According to RPBE on r2SCAN geometries, Mo<sub>Al</sub> in intermetallic Al<sub>3</sub>Sc (Pm-3m, cubic) (rich limits set by the pure elements or spontaneous vacancies, ignoring other compounds) (remark: not checked against measurements) has a solution energy of Mo under Al-rich conditions, relative to bulk Mo of 0.76 eV and a solution energy of Mo under Sc-rich conditions, relative to bulk Mo of 0.18 eV.
At the r2SCAN-D4//ωB97X-D3(BJ) level, the gas-phase oxidative addition of SiH<sub>2</sub>Cl<sub>2</sub> to IrCl(CO)<sub>2</sub> to form Ir(SiH<sub>2</sub>Cl)Cl<sub>2</sub>(CO)<sub>2</sub> (remark: the same calculation in ωB97M-V missed its lab check on activation energies) shows a ΔH‡ (298 K, singlet path, vs. separated reactants) of -37.5 kJ/mol.
According to HSE06, oxygen vacancy in amorphous indium–gallium oxide (In:Ga atomic ratio 1:5) (mean over 8 sites with 1 In + 2 Ga around the O site) (remark: a learned potential made the glass; not checked against measurements; the RPA puts such levels lower in energy) has an E<sub>C</sub> − ε(+2/0), both charge states at one site of 0.68 eV.
According to RPBE//rev-vdW-DF2, the reaction CNH* → CN* + H* on Ru(0001) has an activation barrier relative to the adsorbed reactant of 0.91 eV.
According to r2SCAN on r2SCAN+rVV10 geometries, a Cl atom (bonded to Hf; Cl-Hf 2.35 Å) of intact adsorbed HfCl4 on bare amorphous Al2O3 (coverage 0.90 per nm²) (remark: one small patch, and a learned potential made the glass; at best metastable, as a reacted form is lower) has a Cl Bader charge (ground state) of -0.61 e, a Bader charge on Cl in the core-hole state, including the charge of the hole of 0.10 e and an adsorbate Bader electron gain in the core-hole state (overstates charge transfer) of 0.20.
According to r2SCAN, a Ga atom (bonded to 4 O; 2.98 Å from the defect) at interstitial H (charge -1; as a hydroxyl; nearest metals Ga at 2.4 Å, Zn at 2.6 Å, Zn at 2.8 Å, In at 2.9 Å and Ga at 3.0 Å) in amorphous In-Ga-Zn oxide (In:Ga:Zn = 4:2:3) (remark: such values missed their lab check; a learned potential made the glass; metals trap two of the electrons, and in HSE06 such forms are almost never as stable as charge +1) has a gallium-71 quadrupolar coupling C_Q of -9.1 MHz and a quadrupole asymmetry parameter η of 0.70.
At the r2SCAN level, Ti substituting for Cu at the (211) twin boundary in θ-CuAl2 (1.36 solute atoms per nm²) (remark: may include another fault beside the boundary; a lower, rearranged form isn't counted) shows a minimum Ti-Cu internuclear distance of 2.43 Å, a minimum Ti-Al internuclear distance of 2.55 Å and a solute-induced expansion normal to the boundary (relative to the clean boundary) of 0.04 Å.
According to r2SCAN+rVV10, the reaction Al* + 3 F* + HBr(g) → Al vacancy + AlF2Br(g) + HF(g) at a top Al atom (originally bonded to 4 F and 2 O) on glassy AlOF (in a rebuilt form of the surface, 1.39 nm² cell) (remark: this method missed its lab check on which materials etch; one site of one small amorphous model) has an overall reaction energy per atom removed of 5.80 eV.
At the PW6B95-D3(BJ)//ωB97X-D3(BJ) level, the precursor complex for the gas-phase WOCl<sub>4</sub> + SiF<sub>2</sub> → WO(SiClF<sub>2</sub>)Cl<sub>3</sub> insertion (singlet) (remark: not checked against measurements) shows an enthalpy minus the summed enthalpies of the isolated reactants, all at 298 K of -35.4 kJ/mol.
At the DD-PBE0 on HSE06 geometries level, W<sub>In</sub>-Va<sub>Ga</sub> in indium gallium zinc oxide (InGaZnO<sub>4</sub>) (P2/m, monoclinic) (Ga and Zn ordered in rows, charge +1, spin 1/2, on the In site with 6 O at a mean 2.19 Å, about C1 symmetry, nucleus: Zn with 4 O at 1.95 to 2.00 Å, 1.96 Å from the atom with the most spin) (remark: not fully relaxed; the isotropic part lacks core polarization) shows an a<sub>iso</sub>(⁶⁷Zn) of -18.3 MHz and a ⁶⁷Zn anisotropic hyperfine constant b (A∥ = a + 2b) of -2.02 MHz.
According to rev-vdW-DF2 with spin-orbit coupling, a bilayer of α-In2Se3-type Ga2Se3 (fourfold side up) on α-In2Se3-type Ga2Se3 (fourfold side down) in AbBcA BaCcB stacking (sites lettered from the bottom, anions in capitals) (remark: not checked against measurements) has an E<sub>VBM</sub> − E<sub>vac</sub>(top) at 0.33 of the way from Γ to M of -4.994 eV, a layer-resolved VBM weight (layer 1, numbered bottom to top) of 74 %, a layer-resolved VBM weight (layer 2, numbered bottom to top) of 26 %, an E<sub>CBM</sub>(Γ) − E<sub>vac</sub> (top side) of -4.312 eV, a fraction of the CBM state localized on layer 1 from the bottom of 46 % and a fraction of the CBM state localized on layer 2 from the bottom of 54 %.
At the HSE06 level, In<sub>Si</sub> in 4H-SiC (4H polytype, charge 0, spin 1/2, on the hexagonal site of Si, about C1 symmetry, nucleus: Si with 4 C at 1.86 to 1.90 Å, 1.86 Å from the atom with the most spin) (remark: the isotropic part lacks core polarization) shows a weakest principal silicon-29 hyperfine coupling of 22.8 MHz, a median-magnitude eigenvalue of A(²⁹Si) of 30.0 MHz and a silicon-29 hyperfine interaction along the principal axis of strongest coupling of 31.1 MHz.